{"formula": "amorphous indium gallium zinc oxide with an atomic ratio of In:Ga:Zn = 5:1:6", "case": "O atom (neighbours Ga at 1.85 Å (which has 4 O), Zn at 1.97 Å (4 O), Zn at 2.10 Å (4 O), In at 2.24 Å (6 O); 3.59 Å from the defect) at an O vacancy (charge 0; the missing O was bonded to 2 In and 2 Zn; nearest metals In at 1.8 Å, In at 1.9 Å, Zn at 2.0 Å, Zn at 2.6 Å and Ga at 3.7 Å)", "xc": "r2SCAN with a full core hole", "remark": "such values missed their lab check; a learned potential made the glass", "O K-edge XAS onset shift vs. the same atom in the defect-free structure [eV]": 0.33, "O K-edge XAS centroid shift vs. the same atom in the defect-free structure [eV]": 0.10}
{"formula": "low-density amorphous InGaZnO₄ (4.75 g/cm³)", "case": "O atom (of a hydroxyl; neighbours Zn at 2.01 Å (which has 4 O), Ga at 2.15 Å (5 O), In at 2.30 Å (5 O); H at 0.993 Å; 0.99 Å from the defect) at interstitial H (charge +1; as a hydroxyl; nearest metals Zn at 2.5 Å, Ga at 2.6 Å, Zn at 2.6 Å, In at 2.6 Å and In at 2.8 Å)", "xc": "r2SCAN with a full core hole", "remark": "such values missed their lab check; a learned potential made the glass", "O K-edge XAS onset shift vs. the same atom in the defect-free structure [eV]": 1.94, "O K-edge XAS centroid shift vs. the same atom in the defect-free structure [eV]": 0.76}
{"formula": "amorphous oxide of In and Ga in the atomic ratio 1:5", "case": "O atom (of a hydroxyl; neighbours Ga at 1.84 Å (which has 4 O), In at 2.15 Å (6 O); H at 0.987 Å; 0.99 Å from the defect) at interstitial H (charge +1; as a hydroxyl; nearest metals Ga at 2.2 Å, Ga at 2.5 Å, In at 2.6 Å, Ga at 2.8 Å and Ga at 3.0 Å)", "xc": "r2SCAN with half a core hole", "remark": "such values missed their lab check; a learned potential made the glass", "O K-edge XAS onset shift vs. the same atom in the defect-free structure [eV]": 1.81, "O K-edge XAS centroid shift vs. the same atom in the defect-free structure [eV]": 1.35}
{"formula": "amorphous In-Ga-Zn oxide (In:Ga:Zn = 1:4:1)", "case": "O atom (neighbours Ga at 1.85 Å (which has 4 O), Ga at 1.91 Å (5 O), Ga at 2.05 Å (5 O); 2.34 Å from the defect) at an O vacancy (charge +2; the missing O was bonded to 1 In and 2 Ga; nearest metals Ga at 2.1 Å, Ga at 2.3 Å, Ga at 2.5 Å, In at 2.9 Å and Ga at 2.9 Å)", "xc": "LAK with a full core hole on r2SCAN geometries", "remark": "such values missed their lab check; a learned potential made the glass", "O K-edge XAS onset shift vs. the same atom in the defect-free structure [eV]": -0.62, "O K-edge XAS centroid shift vs. the same atom in the defect-free structure [eV]": -0.30}
{"formula": "amorphous oxide of In and Zn in the atomic ratio 2:1", "case": "O atom (neighbours Zn at 2.05 Å (which has 4 O), In at 2.05 Å (5 O), Zn at 2.07 Å (4 O), In at 2.28 Å (5 O); 2.5 Å from the defect) at an O vacancy (charge +2; the missing O was bonded to 1 In and 3 Zn; nearest metals Zn at 2.0 Å, Zn at 2.0 Å, Zn at 2.3 Å, In at 2.7 Å and In at 3.3 Å)", "xc": "r2SCAN with half a core hole", "remark": "such values missed their lab check; a learned potential made the glass", "O K-edge XAS onset shift vs. the same atom in the defect-free structure [eV]": -0.44, "O K-edge XAS centroid shift vs. the same atom in the defect-free structure [eV]": -0.12}
{"formula": "amorphous oxide of In and Zn in the atomic ratio 1:3", "case": "O atom (of a hydroxyl; neighbours In at 2.10 Å (which has 6 O), In at 2.20 Å (5 O), In at 2.32 Å (6 O); H at 0.973 Å; 0.97 Å from the defect) at interstitial H (charge +1; as a hydroxyl; nearest metals Zn at 2.3 Å, In at 2.5 Å, In at 2.5 Å, In at 2.7 Å and In at 2.8 Å)", "xc": "r2SCAN with half a core hole", "remark": "such values missed their lab check; a learned potential made the glass", "O K-edge XAS onset shift vs. the same atom in the defect-free structure [eV]": 2.49, "O K-edge XAS centroid shift vs. the same atom in the defect-free structure [eV]": 1.44}
{"formula": "amorphous In-Ga-Zn oxide (In:Ga:Zn = 2:1:3)", "case": "O atom (neighbours Zn at 2.10 Å (which has 5 O), In at 2.20 Å (5 O), In at 2.27 Å (5 O), In at 2.33 Å (6 O); 2.66 Å from the defect) at an O vacancy (charge +2; the missing O was bonded to 2 In and 2 Zn; nearest metals Zn at 2.5 Å, Zn at 2.5 Å, In at 2.5 Å, In at 3.0 Å and Zn at 3.1 Å)", "xc": "r2SCAN with a full core hole", "remark": "such values missed their lab check; a learned potential made the glass", "O K-edge XAS onset shift vs. the same atom in the defect-free structure [eV]": -0.58, "O K-edge XAS centroid shift vs. the same atom in the defect-free structure [eV]": -0.44}
{"formula": "amorphous indium gallium zinc oxide with an atomic ratio of In:Ga:Zn = 5:1:3", "case": "O atom (neighbours Zn at 1.90 Å (which has 4 O), Zn at 2.01 Å (4 O), Zn at 2.03 Å (4 O), In at 2.29 Å (5 O); 3.36 Å from the defect) at an O vacancy (charge +2; the missing O was bonded to 2 In and 2 Zn; nearest metals In at 2.1 Å, Zn at 2.4 Å, In at 2.6 Å, Zn at 2.8 Å and Zn at 2.8 Å)", "xc": "r2SCAN with a full core hole", "remark": "such values missed their lab check; a learned potential made the glass; includes a lasting rearrangement of the glass", "O K-edge XAS onset shift vs. the same atom in the defect-free structure [eV]": -0.18, "O K-edge XAS centroid shift vs. the same atom in the defect-free structure [eV]": 0.03}
{"formula": "amorphous oxide of Ga and Zn in the atomic ratio 1:5", "case": "O atom (neighbours Zn at 1.90 Å (which has 3 O), Zn at 1.92 Å (3 O), Zn at 1.97 Å (4 O), Zn at 2.08 Å (4 O); 2.61 Å from the defect) at an O vacancy (charge +2; the missing O was bonded to 1 Ga and 3 Zn; nearest metals Zn at 2.3 Å, Zn at 2.4 Å, Ga at 2.7 Å, Zn at 2.7 Å and Zn at 3.2 Å)", "xc": "r2SCAN with half a core hole", "remark": "such values missed their lab check; a learned potential made the glass", "O K-edge XAS onset shift vs. the same atom in the defect-free structure [eV]": 0.16, "O K-edge XAS centroid shift vs. the same atom in the defect-free structure [eV]": -0.23}
{"formula": "amorphous oxide of Ga and Zn in the atomic ratio 1:1", "case": "O atom (neighbours Ga at 1.85 Å (which has 4 O), Ga at 1.94 Å (4 O), Ga at 2.00 Å (5 O), Zn at 2.13 Å (4 O); 3.28 Å from the defect) at an O vacancy (charge +2; the missing O was bonded to 2 Ga and 1 Zn; nearest metals Ga at 2.7 Å, Ga at 3.2 Å, Ga at 3.3 Å, Zn at 3.4 Å and Ga at 3.5 Å)", "xc": "LAK with a full core hole on r2SCAN geometries", "remark": "such values missed their lab check; a learned potential made the glass; includes a lasting rearrangement of the glass", "O K-edge XAS onset shift vs. the same atom in the defect-free structure [eV]": -0.19, "O K-edge XAS centroid shift vs. the same atom in the defect-free structure [eV]": 0.53}
{"formula": "amorphous oxide of In and Zn in the atomic ratio 1:2", "case": "O atom (neighbours Zn at 2.02 Å (which has 4 O), Zn at 2.02 Å (4 O), Zn at 2.05 Å (4 O), In at 2.15 Å (5 O); 1.66 Å from the defect) at an O vacancy (charge +2; the missing O was bonded to 1 In and 3 Zn; nearest metals Zn at 1.8 Å, In at 2.5 Å, Zn at 2.5 Å, Zn at 2.6 Å and In at 3.3 Å)", "xc": "r2SCAN with a full core hole", "remark": "such values missed their lab check; a learned potential made the glass; includes a lasting rearrangement of the glass", "O K-edge XAS onset shift vs. the same atom in the defect-free structure [eV]": -0.25, "O K-edge XAS centroid shift vs. the same atom in the defect-free structure [eV]": -0.20}
{"formula": "amorphous oxide of In and Zn in the atomic ratio 5:1", "case": "O atom (of a hydroxyl; neighbours Zn at 2.04 Å (which has 4 O), In at 2.20 Å (6 O), Zn at 2.25 Å (4 O); H at 0.965 Å; 0.97 Å from the defect) at interstitial H (charge +1; as a hydroxyl; nearest metals Zn at 2.6 Å, In at 2.7 Å, Zn at 2.8 Å, In at 2.9 Å and In at 3.2 Å)", "xc": "r2SCAN with a full core hole", "remark": "such values missed their lab check; a learned potential made the glass", "O K-edge XAS onset shift vs. the same atom in the defect-free structure [eV]": 2.11, "O K-edge XAS centroid shift vs. the same atom in the defect-free structure [eV]": 0.81}
{"formula": "amorphous oxide of Ga and Zn in the atomic ratio 1:2", "case": "O atom (neighbours Ga at 1.84 Å (which has 4 O), Zn at 1.87 Å (4 O), Zn at 1.99 Å (4 O); 2.63 Å from the defect) at an O vacancy (charge +2; the missing O was bonded to 1 Ga and 2 Zn; nearest metals Zn at 2.1 Å, Ga at 2.5 Å, Zn at 2.5 Å, Ga at 2.6 Å and Ga at 3.7 Å)", "xc": "r2SCAN with half a core hole", "remark": "such values missed their lab check; a learned potential made the glass", "O K-edge XAS onset shift vs. the same atom in the defect-free structure [eV]": 0.14, "O K-edge XAS centroid shift vs. the same atom in the defect-free structure [eV]": -0.12}
{"formula": "amorphous Ga-Zn oxide (Ga:Zn = 2:1)", "case": "O atom (of a hydroxyl; neighbours Zn at 2.03 Å (which has 4 O), Ga at 2.09 Å (5 O), Zn at 2.09 Å (4 O); H at 0.973 Å; 0.97 Å from the defect) at interstitial H (charge +1; as a hydroxyl; nearest metals Ga at 2.3 Å, Zn at 2.5 Å, Zn at 2.5 Å, Ga at 2.9 Å and Ga at 3.1 Å)", "xc": "r2SCAN with a full core hole", "remark": "such values missed their lab check; a learned potential made the glass", "O K-edge XAS onset shift vs. the same atom in the defect-free structure [eV]": 1.66, "O K-edge XAS centroid shift vs. the same atom in the defect-free structure [eV]": 0.64}
{"formula": "amorphous indium gallium zinc oxide with an atomic ratio of In:Ga:Zn = 2:1:2", "case": "O atom (neighbours Ga at 1.83 Å (which has 4 O), Zn at 1.97 Å (3 O), In at 2.13 Å (4 O); 2.75 Å from the defect) at an O vacancy (charge 0; the missing O was bonded to 2 In and 1 Zn; nearest metals In at 1.7 Å, In at 1.9 Å, Zn at 2.0 Å, Zn at 2.9 Å and Ga at 3.6 Å)", "xc": "r2SCAN with half a core hole", "remark": "such values missed their lab check; a learned potential made the glass", "O K-edge XAS onset shift vs. the same atom in the defect-free structure [eV]": -0.70, "O K-edge XAS centroid shift vs. the same atom in the defect-free structure [eV]": -0.26}
{"formula": "amorphous oxide of In and Zn in the atomic ratio 1:1", "case": "O atom (of a hydroxyl; neighbours Zn at 1.90 Å (which has 4 O), Zn at 2.03 Å (4 O), In at 2.35 Å (5 O); H at 1.002 Å; 1.0 Å from the defect) at interstitial H (charge +1; as a hydroxyl; nearest metals Zn at 2.5 Å, Zn at 2.5 Å, In at 2.7 Å, In at 3.0 Å and In at 3.0 Å)", "xc": "r2SCAN with a full core hole", "remark": "such values missed their lab check; a learned potential made the glass", "O K-edge XAS onset shift vs. the same atom in the defect-free structure [eV]": 2.27, "O K-edge XAS centroid shift vs. the same atom in the defect-free structure [eV]": 1.04}
{"formula": "amorphous indium gallium zinc oxide with an atomic ratio of In:Ga:Zn = 2:3:1", "case": "O atom (of a hydroxyl; neighbours Zn at 2.08 Å (which has 5 O), In at 2.23 Å (6 O), In at 2.28 Å (7 O); H at 0.973 Å; 0.97 Å from the defect) at interstitial H (charge +1; as a hydroxyl; nearest metals Zn at 2.5 Å, In at 2.7 Å, Zn at 2.7 Å, In at 2.8 Å and Ga at 3.1 Å)", "xc": "r2SCAN with half a core hole", "remark": "such values missed their lab check; a learned potential made the glass; includes a lasting rearrangement of the glass", "O K-edge XAS onset shift vs. the same atom in the defect-free structure [eV]": 1.83, "O K-edge XAS centroid shift vs. the same atom in the defect-free structure [eV]": 1.27}
{"formula": "amorphous In-Ga-Zn oxide (In:Ga:Zn = 1:3:6)", "case": "O atom (of a hydroxyl; neighbours Zn at 1.99 Å (which has 4 O), Zn at 2.01 Å (4 O), Zn at 2.04 Å (4 O); H at 0.971 Å; 0.97 Å from the defect) at interstitial H (charge +1; as a hydroxyl; nearest metals Zn at 2.5 Å, Zn at 2.5 Å, Zn at 2.6 Å, Ga at 3.1 Å and In at 3.6 Å)", "xc": "r2SCAN with a full core hole", "remark": "such values missed their lab check; a learned potential made the glass; includes a lasting rearrangement of the glass", "O K-edge XAS onset shift vs. the same atom in the defect-free structure [eV]": 1.92, "O K-edge XAS centroid shift vs. the same atom in the defect-free structure [eV]": 0.63}
{"formula": "amorphous oxide of Ga and Zn in the atomic ratio 5:1", "case": "O atom (neighbours Ga at 1.82 Å (which has 4 O), Ga at 1.86 Å (3 O), Zn at 1.95 Å (3 O); 2.93 Å from the defect) at an O vacancy (charge 0; the missing O was bonded to 3 Ga; nearest metals Ga at 1.4 Å, Ga at 1.6 Å, Ga at 2.6 Å, Ga at 3.3 Å and Ga at 3.3 Å)", "xc": "r2SCAN with a full core hole", "remark": "such values missed their lab check; a learned potential made the glass; includes a lasting rearrangement of the glass", "O K-edge XAS onset shift vs. the same atom in the defect-free structure [eV]": -0.22, "O K-edge XAS centroid shift vs. the same atom in the defect-free structure [eV]": 0.23}
{"formula": "amorphous In-Ga-Zn oxide (In:Ga:Zn = 1:1:2)", "case": "O atom (neighbours Zn at 1.88 Å (which has 3 O), Zn at 1.99 Å (4 O), In at 2.25 Å (6 O), In at 2.53 Å (5 O); 2.4 Å from the defect) at an O vacancy (charge +2; the missing O was bonded to 1 Ga and 3 Zn; nearest metals Zn at 2.1 Å, Zn at 2.3 Å, Ga at 2.9 Å, Zn at 2.9 Å and Zn at 3.4 Å)", "xc": "r2SCAN with half a core hole", "remark": "such values missed their lab check; a learned potential made the glass", "O K-edge XAS onset shift vs. the same atom in the defect-free structure [eV]": -0.08, "O K-edge XAS centroid shift vs. the same atom in the defect-free structure [eV]": -0.28}
{"formula": "amorphous oxide of In and Zn in the atomic ratio 1:5", "case": "O atom (neighbours Zn at 1.94 Å (which has 4 O), Zn at 1.95 Å (4 O), Zn at 1.97 Å (3 O), Zn at 2.01 Å (3 O); 2.65 Å from the defect) at an O vacancy (charge 0; the missing O was bonded to 4 Zn; nearest metals Zn at 1.5 Å, Zn at 1.8 Å, Zn at 2.0 Å, Zn at 2.4 Å and Zn at 3.2 Å)", "xc": "LAK with a full core hole on r2SCAN geometries", "remark": "such values missed their lab check; a learned potential made the glass", "O K-edge XAS onset shift vs. the same atom in the defect-free structure [eV]": -0.16, "O K-edge XAS centroid shift vs. the same atom in the defect-free structure [eV]": -0.10}
{"formula": "amorphous indium gallium zinc oxide with an atomic ratio of In:Ga:Zn = 3:1:2", "case": "O atom (neighbours Ga at 1.98 Å (which has 4 O), Zn at 2.11 Å (4 O), In at 2.12 Å (5 O), Ga at 2.22 Å (5 O); 2.39 Å from the defect) at an O vacancy (charge 0; the missing O was bonded to 3 In and 1 Ga; nearest metals In at 1.5 Å, Ga at 1.8 Å, In at 2.3 Å, In at 2.4 Å and Zn at 3.0 Å)", "xc": "LAK with a full core hole on r2SCAN geometries", "remark": "such values missed their lab check; a learned potential made the glass; it may ionize in a larger cell", "O K-edge XAS onset shift vs. the same atom in the defect-free structure [eV]": -0.83, "O K-edge XAS centroid shift vs. the same atom in the defect-free structure [eV]": -0.23}
{"formula": "amorphous indium gallium zinc oxide with an atomic ratio of In:Ga:Zn = 3:2:1", "case": "O atom (of a hydroxyl; neighbours Zn at 2.01 Å (which has 4 O), Ga at 2.03 Å (5 O), Zn at 2.12 Å (4 O); H at 0.992 Å; 0.99 Å from the defect) at interstitial H (charge +1; as a hydroxyl; nearest metals Ga at 2.4 Å, Zn at 2.4 Å, Zn at 2.6 Å, In at 2.6 Å and In at 2.7 Å)", "xc": "LAK with a full core hole on r2SCAN geometries", "remark": "such values missed their lab check; a learned potential made the glass", "O K-edge XAS onset shift vs. the same atom in the defect-free structure [eV]": 1.96, "O K-edge XAS centroid shift vs. the same atom in the defect-free structure [eV]": 1.26}
{"formula": "amorphous oxide of In and Ga in the atomic ratio 1:2", "case": "O atom (neighbours Ga at 1.91 Å (which has 4 O), Ga at 1.92 Å (4 O), In at 2.26 Å (5 O); 1.64 Å from the defect) at an O vacancy (charge +2; the missing O was bonded to 3 Ga; nearest metals Ga at 1.9 Å, Ga at 2.1 Å, Ga at 2.4 Å, Ga at 3.1 Å and In at 3.3 Å)", "xc": "LAK with a full core hole on r2SCAN geometries", "remark": "such values missed their lab check; a learned potential made the glass", "O K-edge XAS onset shift vs. the same atom in the defect-free structure [eV]": 0.81, "O K-edge XAS centroid shift vs. the same atom in the defect-free structure [eV]": -0.07}
{"formula": "amorphous indium gallium zinc oxide with an atomic ratio of In:Ga:Zn = 2:1:1", "case": "O atom (neighbours Ga at 1.83 Å (which has 4 O), Zn at 1.94 Å (4 O), In at 2.11 Å (5 O); 3.02 Å from the defect) at an O vacancy (charge +2; the missing O was bonded to 1 In, 2 Ga and 1 Zn; nearest metals Ga at 2.1 Å, Ga at 2.3 Å, In at 2.7 Å, Ga at 3.0 Å and Zn at 3.0 Å)", "xc": "LAK with a full core hole on r2SCAN geometries", "remark": "such values missed their lab check; a learned potential made the glass; includes a lasting rearrangement of the glass", "O K-edge XAS onset shift vs. the same atom in the defect-free structure [eV]": -0.09, "O K-edge XAS centroid shift vs. the same atom in the defect-free structure [eV]": -0.01}
{"formula": "amorphous oxide of In and Ga in the atomic ratio 3:1", "case": "O atom (neighbours Ga at 1.85 Å (which has 5 O), In at 2.05 Å (5 O), In at 2.12 Å (5 O); 2.39 Å from the defect) at an O vacancy (charge +2; the missing O was bonded to 3 In and 1 Ga; nearest metals In at 2.2 Å, Ga at 2.2 Å, In at 2.3 Å, In at 2.5 Å and In at 3.3 Å)", "xc": "r2SCAN with half a core hole", "remark": "such values missed their lab check; a learned potential made the glass; the structure isn't a minimum in HSE06", "O K-edge XAS onset shift vs. the same atom in the defect-free structure [eV]": -0.22, "O K-edge XAS centroid shift vs. the same atom in the defect-free structure [eV]": -0.06}
{"formula": "a-Ga₂O₃", "case": "O atom (neighbours Ga at 1.82 Å (which has 4 O), Ga at 1.84 Å (5 O), Ga at 2.34 Å (4 O); 2.8 Å from the defect) at an O vacancy (charge 0; the missing O was bonded to 3 Ga; nearest metals Ga at 1.7 Å, Ga at 1.7 Å, Ga at 2.1 Å, Ga at 3.1 Å and Ga at 3.2 Å)", "xc": "r2SCAN with half a core hole", "remark": "such values missed their lab check; a learned potential made the glass", "O K-edge XAS onset shift vs. the same atom in the defect-free structure [eV]": -0.78, "O K-edge XAS centroid shift vs. the same atom in the defect-free structure [eV]": -0.60}
{"formula": "amorphous indium gallium zinc oxide with an atomic ratio of In:Ga:Zn = 3:1:1", "case": "O atom (neighbours Ga at 1.90 Å (which has 4 O), In at 2.15 Å (5 O), In at 2.32 Å (6 O), In at 2.32 Å (6 O); 2.04 Å from the defect) at an O vacancy (charge +2; the missing O was bonded to 2 In and 1 Ga; nearest metals Ga at 1.8 Å, In at 2.0 Å, In at 2.5 Å, In at 3.4 Å and Zn at 3.5 Å)", "xc": "r2SCAN with half a core hole", "remark": "such values missed their lab check; a learned potential made the glass; includes a lasting rearrangement of the glass", "O K-edge XAS onset shift vs. the same atom in the defect-free structure [eV]": 0.46, "O K-edge XAS centroid shift vs. the same atom in the defect-free structure [eV]": 0.03}
{"formula": "amorphous indium gallium zinc oxide with an atomic ratio of In:Ga:Zn = 1:3:2", "case": "O atom (neighbours Ga at 1.93 Å (which has 4 O), Ga at 1.93 Å (4 O), Zn at 1.99 Å (4 O), Zn at 2.16 Å (4 O); 1.76 Å from the defect) at an O vacancy (charge +2; the missing O was bonded to 1 In, 1 Ga and 2 Zn; nearest metals Ga at 2.0 Å, Zn at 2.1 Å, Zn at 2.5 Å, In at 2.7 Å and Ga at 3.5 Å)", "xc": "r2SCAN with a full core hole", "remark": "such values missed their lab check; a learned potential made the glass; includes a lasting rearrangement of the glass", "O K-edge XAS onset shift vs. the same atom in the defect-free structure [eV]": 0.45, "O K-edge XAS centroid shift vs. the same atom in the defect-free structure [eV]": -0.12}